First-principles data

We ran r2SCAN on K3Ag4O8 (Cmmm) and found that its cell volume per atom is 16.9 Å^3/atom.
When Cs2KZn3As3 (P-62m) is calculated with HSE06, the computed minimum direct energy gap is 1.18 eV.
When KLaTcO4 (#129) is calculated with a learned potential, which relaxed it where DFT didn't, the MLIP-relaxed volume is 14.53 Å^3/atom, the formation energy E_f from a purely MLIP-based relaxation is -2.406 eV/atom and the MLIP hull distance at the MLIP-optimized geometry is 4 meV per atom.
We ran r2SCAN on Sc3OsAl3Si2 (#189) and found that its mass density is 4.98 g/cc, its signed distance to the hull of all other phases (positive above) is -49 meV per atom, its cohesive energy (E_coh) is 5.26 eV/atom and its density of states at the Fermi level is 0.21 per eV per atom.
We ran r²SCAN+rVV10 on EuB2OF6 (P1) and found that its mass density is 4.66 g/cc, its signed distance to the hull of all other phases (positive above) is 32 meV per atom and its cohesive energy (E_coh) is 5.68 eV/atom.
When Na2MnTeO6 (#163) is calculated with r²SCAN+U, the cell volume per atom is 11.9 Å^3/atom.
When Cs3Si2Cl11 (#111) is calculated with r²SCAN+rVV10, the mass density is 2.69 g/cc, the signed distance to the hull of all other phases (positive above) is 55 meV per atom and the cohesive energy (E_coh) is 3.42 eV/atom.
When ordered RuSb0.5P0.5 (#31) is calculated with r2SCAN, the formation energy per atom is -0.29 eV/atom.